With r2SCANh, we obtain for YNiSb (space group F-43m) a calculated least direct gap of 1.64 eV, a calculated band gap with spin-orbit coupling of 0.63 eV, a density of 7.10 g/cm³ and an energy above competing phases of -87 meV/atom.